We ran PBEsol on a (100) film of Na4InBr5 (about 14 Å thick ({310} on the underlying cubic axes)) and found that its ionization energy is 4.1 eV.

When Rh8ReNb7 (#69) (dopants on nearby sites) is calculated with r2SCAN+SOC (remark: doubtful: it includes the strain energy of another functional's geometry), the defect–defect interaction energy (negative if attractive) is 0.481 eV.

We ran MACE-MPA-0 (machine-learned potential) on a neutral thallium self-interstitial in TlAgNa2F6 (#146) (30-atom cell, μi = μi(pure element)) and found that its formation energy is -0.1 eV.

When BaSb2B2O7 (#155) is calculated with r2SCAN, the effective mass of electrons is 0.66 m_0.

When ZnNaCsS2 (100) (#15) (10.0 Å thick film) is calculated with mTASK, the calculated energy band gap is 4.0 eV.

We ran PET-OMat-S (machine-learned potential) on TaW (P-1) and found that its formation energy per atom is -0.1 eV per atom.

When MgCd3SSe3 (P1) is calculated with MACE-MPA-0 (machine-learned potential), the cell volume per atom is 28 Å³/atom.

When Nb2SnPtS8 (#6) is calculated with r2SCAN+rVV10, the cell volume per atom is 20 Å³/atom.

We ran TASK on the (11-20) surface of Rb2LiIrH6 (P-3m1) (11.8 Å film) (remark: doubtful: the result may have an error that comes from the set-up or the analysis) and found that its calculated energy band gap is 3.7 eV.

We ran PBEsol on ZnNiBaGe2 (#22) and found that its Debye characteristic temperature from elastic data is 240.8 K.

We ran r2SCAN on a gold dopant on a palladium site in PdRh2Nb (#123) (on 1 of 8 sublattice sites) and found that its near-Fermi-level density of states (DOS, window half-width ≈ 0.4 eV) is 0.614 states/eV per atom.

We ran TM on Ir substituting for Pd in Cs2PdSb2 (C2/c) (1 in 6) and found that its calculated maximum bandgap in the neighbourhood of the Fermi energy is 0.324 eV and its calculated energy gap between occupied and unoccupied states is 0.324 eV.